Computed values

At the rev-vdW-DF2 level, an ordered monolayer of the thiol C12H23F3S (R-SH → RS* + H*, R = 12,12,12-trifluorododecyl, H* on a surface anion) on uncoated Cu2O(111) substrate (3.23 molecules/nm², 1 per cell) (remark: a non-stoichiometric surface may be more stable; includes a rearrangement of the surface) shows a number of gauche dihedrals in the tail chains of 0 per cell, a mean number of adsorbate–substrate bonds of 2 per molecule and a mean d(S_mol–Cu_surf) of 2.17 Å.